Simulation summary

PBEsol run on orthorhombic Zr3Se4 (space group Cmmm), wavelength: 633, thickness: 10 finished: lowest principal plasma energy = 3.86 eV, power reflection coefficient at 633 nm = 45 %, −Re(ε)/Im(ε) at a wavelength of 633 nm = 0.36, L* colour parameter = 65, CIELAB red–green component = 6, b* = 7
HSE06 run on KLiO (space group P4/nmm) finished: computed E_gap = 4.50 eV
r²SCAN run on tetragonal ScRh2B2C (space group I4/mmm) finished: cell volume per atom = 11.7 Å3/atom
r²SCAN run on tetragonal Li2CaMg2Cd5 (space group P4/mmm) finished: solar-weighted absorptance of a planar surface = 19 %, −Re(ε)/Im(ε) at a wavelength of 300 nm = 2.01, power reflection coefficient at 300 nm = 73 %, T_vis (daylight, 10 nm thick film) = 29 %, difference in reflectivity between polarization directions at a wavelength of 300 nm = 4 points, ratio of the two largest principal plasma energies (smaller/larger) = 1